Sc5AsTe4 in Immm; r2SCAN; Debye temperature Θ_D from the average sound velocity 289.4 K
Ag₂CdCl₄ (silver cadmium chloride) in C2/m, #12; MACE-MPA-0 (machine-learned potential); volume per atom 26.5 A^3/atom
cobalt metaborate in C2/c, #15, FM configuration; PBEsol; maximum local spin moment 2.571 μB
orthorhombic ZnGeN2 in Pna21, -1% uniaxial strain along [001]; r2SCAN; theoretical energy gap 2.35 eV; vs experiment: unstrained ZnGeN2 (Pna21): band gap = 3.3 eV (approximate value)